Computed values

LAK on r2SCAN geometries gives a Zn atom (with a share of the trapped electrons; neighbours O at 1.97, 2.03 and 2.18 Å; nearest metal Ga at 2.44 Å; 1.89 Å from the defect) at an O vacancy holding one H (charge -1; as H on metal; the missing O was bonded to 1 In, 1 Ga and 2 Zn; nearest metals Ga at 1.7 Å, Zn at 1.9 Å, In at 2.4 Å, Zn at 2.5 Å and Ga at 3.5 Å) in amorphous InGaZnO$_{4}$ generated with a cooling rate of 3 K/ps (remark: such values missed their lab check; a learned potential made the glass; it may ionize in a larger cell; metals trap two of the electrons, and in HSE06 such forms are almost never as stable as charge +1; the sign means little, as η is near 1) a QCC C_Q for Zn-67 of -18.1 MHz and a quadrupolar asymmetry parameter η$_{Q}$ of 0.92.
HSE06 on r2SCAN geometries gives a Zn atom (bonded to 4 O; 3.19 Å from the defect) at an O vacancy holding two H (charge +2; as one H on metal and a hydroxyl; the missing O was bonded to 4 In and 1 Zn; nearest metals Zn at 2.0 Å, In at 2.3 Å, In at 2.6 Å, In at 2.7 Å and In at 2.8 Å) in amorphous In-Zn-O with In:Zn = 5:1 (remark: such values missed their lab check; a learned potential made the glass) a QCC C_Q for Zn-67 of -23.6 MHz.